TaMo (Cmmm) was studied in r²SCAN+rVV10, where its density equals 13.89 g/cc, its decomposition energy ΔE_d (compound minus competing phases) equals 94 meV/atom, its crystal binding energy relative to isolated atoms equals 7.28 eV per atom and its total density of states (TDOS) at E_F equals 0.69 per eV per atom.